crystal & symmetry & system & method & result \\
\hline
rhombohedral Zr$_{3}$(CN$_{2}$)N$_{3}$ & R3m & - & r2SCAN & crystal density 5.23 g/cm3; formation energy with respect to competing phases 179 meV/atom; cohesive energy 6.67 eV per atom; electronic density of states at the Fermi level N(E$_{F}$) 0.10 per eV per atom \\
rhombohedral CaAgSnSbO$_{6}$ & R-3 & (0001) facet, on: cation & r2SCAN & cation-site H$_{2}$O adsorption energy -0.64 eV; cation-site NH$_{3}$ adsorption energy -0.86 eV; H$_{2}$O adsorption energy minus NH$_{3}$ adsorption energy on a metal/metalloid cation 0.22 eV \\
LiThCu4 & P63mc & (20-21) surface & r2SCAN & specific surface energy 1.41 J/m^2 \\
MgGa2SiAs4 & I-42m & (103) surface & r2SCAN+rVV10 & specific surface energy 0.93 J/m^2 \\
Nb3Te4 & P63/m & - & r2SCAN & magnetic moment per atom 0.00 μB per atom \\
Rh2FeGa & P4/mmm & - & r2SCAN & crystal density 10.30 g/cm3; formation energy with respect to competing phases 24 meV/atom; cohesive energy 5.12 eV per atom; electronic density of states at the Fermi level N(E$_{F}$) 0.31 per eV per atom \\
MgPH & Ama2 & - & HSE06 with spin-orbit coupling where it matters, averaged at 300 K, over all directions & average hole effective mass (HSE06) 0.53 m0 \\
Cs3Al12O4N10 & P-42m & (001) surface & r2SCAN+rVV10 & specific surface energy 0.02 J/m^2 \\
monoclinic CaCe$_{4}$N$_{6}$ & C2/m & - & r2SCAN & magnetic moment per atom 0.00 μB per atom \\
rhombohedral Li$_{6}$MgHfO$_{6}$ & R3 & - & r2SCAN & mean atomic volume 9.4 Å^3/atom \\
triclinic Na$_{20}$Ag$_{4}$Ge$_{7}$TeSe$_{28}$ & P1 & - & HSEsol & magnetic moment per atom 0.00 μB per atom \\
trigonal BiGaTeO$_{6}$ & P-31c & - & r2SCAN & mean atomic volume 12.8 Å^3/atom \\
tetragonal Y$_{3}$Pd$_{2}$ & P4/mbm & (301) facet & r2SCAN & specific surface energy 1.18 J/m^2 \\
orthorhombic PdPtSi$_{2}$ & Pmn2$_{1}$ & hydrogen at an interstitial site ($\mathrm{H_{i}}$) & r2SCAN & binding energy of a single interstitial H atom -1.38 eV; effective volume of one added hydrogen atom 5.3 Å^3; change in total magnetic moment of the cell on adding one H atom 0.00 μB \\
orthorhombic CsMgScSe$_{2}$S & Cmc2$_{1}$ & - & r2SCAN+rVV10 & crystal density 3.87 g/cm3; cohesive energy 4.30 eV per atom \\
HAsO3 & C2/c & - & r2SCAN+D4 & bulk elastic modulus 76 GPa \\